Calculated properties

1. CuAu-I ordered In0.5Ga0.5As [P-4m2], vacancy–vacancy defect pair (V(Ga)–V(As)), In and Ga in alternate (001) planes (the real alloy is mostly random), charge 0, atom: As with 1 Ga at 2.43 Å and 2 In at 2.58 to 2.59 Å, 2.2 Å from the defect: r2SCAN ΔSCF (remark: such values missed their lab check; one k-point can split like atoms by about 0.3 eV) binding-energy shift of the As 3d photoemission peak from its position in the defect-free material -0.67 eV, As 3d BE shift due to initial-state effects, relative to the perfect lattice -0.64 eV, final-state contribution to the As 3d core-level shift relative to the perfect crystal -0.03 eV
2. bare Si(111), with adatoms and rest atoms (2×2), recoil ejection of Si from the surface, kick along the outward normal to the Si atom, which has 3 Si-Si bonds to the surface and lies 0.70 Å below the highest atom, 1.54 nm² cell at 0 K: r2SCAN molecular dynamics (remark: this method missed its lab check on differences between elements' cohesive energies; from the kinematics of one elastic head-on hit from behind, so not a sputtering threshold) minimum He ion energy needed to transfer the threshold recoil energy 17.0 eV, minimum Ne ion energy needed to transfer the threshold recoil energy 7.65 eV, minimum Ar ion energy needed to transfer the threshold recoil energy 7.68 eV, minimum Kr ion energy needed to transfer the threshold recoil energy 9.90 eV, minimum Xe ion energy needed to transfer the threshold recoil energy 12.8 eV, threshold electron energy for knock-on ejection 87.8 keV
3. amorphous In-Ga-Zn oxide (In:Ga:Zn = 2:2:1), O atom (bonded to 3 In and 1 Ga; 3.33 Å from the defect) at interstitial H (charge -1; as a hydroxyl; nearest metals Ga at 2.7 Å, Zn at 2.7 Å, In at 2.9 Å, In at 2.9 Å and In at 3.1 Å): r2SCAN (remark: not checked against measurements; a learned potential made the glass; metals trap two of the electrons, and in HSE06 such forms are almost never as stable as charge +1; without the cell's charged background, about 0.2 eV higher per unit of positive charge; with the core hole its sign may differ) O 1s BE shift (initial state only) vs. mean O BE of the defect-free film -0.29 eV, O 1s binding energy shift without final-state effects, relative to the same atom in the absence of the defect -0.13 eV
4. the reaction Al(N(CH3)2)I* → AlI* + N(CH3)2* on Al-terminated Al3Ta(110): rev-vdW-DF2 (remark: this method puts whole depositions too far uphill; the surface itself rearranges) ΔE_rxn (species adsorbed separately) 0.61 eV
5. lutetium monosilicide (LuSi) [Cmcm], silicon self-interstitial (Si(i)): r2SCAN (remark: not checked against measurements) migration volume along a 7.1 Å³, Vineyard attempt frequency along a 6.2 THz, modulus of the transition state's imaginary vibrational frequency for the jump along the a axis 3.7 THz
6. F-covered Ge(100) at 15.6 F atoms/nm², starting from the clean p(2×2) buckled-dimer surface, 1.28 nm² cell: r2SCAN+rVV10 (remark: a rebuilt layer, which a real surface needn't reach) average Bader charge, before surface modification, on surface Ge atoms that receive 2 added F 0.07 e, final-state mean Bader charge of surface germanium bonded to 2 added F 1.36 e, mean interatomic distance, prior to modification, along the Ge–Ge back bonds that stay intact, for surface Ge binding 2 added F 2.484 Å, final mean length of surviving Ge–Ge back bonds at surface Ge coordinated by 2 added F 2.419 Å
7. Ru(0001) (clean surface), reaction HfCp(NMe2)3 → C11H22HfN3* + H* (by C-H scission; HfCp(NMe2)3 = (cyclopentadienyl)tris(dimethylamido)hafnium) at a full inhibitor layer of hexanethiol (bound by HexSH → C6H13S* + ½ H2; 5.7 per nm²), 1.57 nm² cell: optB88-vdW//r2SCAN+rVV10 (remark: not checked against measurements; from a constrained structure, not a true saddle; the inhibitors move aside, over an unknown barrier) transition-state energy relative to the separated reactants 7.49 eV, transition-state energy relative to the adsorbed state 8.14 eV, change in transition-state energy on inhibition, inhibited minus uninhibited, most favourable site on each surface 9.66 eV
8. amorphous oxide with a metal composition of In:Ga:Zn = 2:1:2, O atom (bonded to 3 In and 1 Zn; 3.50 Å from the defect) at interstitial H (charge -1; as H on metal; nearest metals In at 1.8 Å, Zn at 1.8 Å, In at 3.0 Å, Zn at 3.1 Å and Zn at 3.2 Å): LAK on r2SCAN geometries (remark: such values missed their lab check; a learned potential made the glass; usually not the lowest form at this charge) ¹⁷O quadrupole coupling constant (C_Q) -2.11 MHz
9. amorphous oxide with a metal composition of In:Ga:Zn = 5:1:3, Zn atom (bonded to 4 O; 3.22 Å from the defect) at an O vacancy (charge +2; the missing O was bonded to 2 In and 1 Zn; nearest metals Zn at 2.2 Å, In at 2.3 Å, In at 2.7 Å, Zn at 3.2 Å and In at 3.3 Å): HSE06 on r2SCAN geometries (remark: such values missed their lab check; a learned potential made the glass) ⁶⁷Zn NQCC (C_Q) -18.4 MHz
10. perovskite CaTiO3 with 5 Sn for Ti in 8 formula units, one quasi-random cell, stress-free, space group P1: r2SCAN+rVV10 (remark: not checked against measurements) O-projected weight of the valence band edge 0.94, normalized projection of the CBM onto Ti atoms 0.86, normalized projection of the CBM onto O atoms 0.11
11. amorphous In-Zn-O with In:Zn = 2:1, In atom (bonded to 5 O; 2.54 Å from the defect) at an O vacancy holding two H (charge +2; as one H on metal and a hydroxyl; the missing O was bonded to 4 In; nearest metals In at 2.1 Å, In at 2.2 Å, In at 2.7 Å, In at 3.1 Å and In at 3.5 Å): LAK on r2SCAN geometries (remark: such values missed their lab check, which had only other elements; a learned potential made the glass) ¹¹⁵In NQCC (C_Q) -350 MHz
12. loss of OAc from Al(OAc)2 to give Al(OAc) in the gas phase: PBE0-D3(BJ)//ωB97X-D3(BJ) (remark: not checked against measurements) bond cleavage energy at 0 K 3.81 eV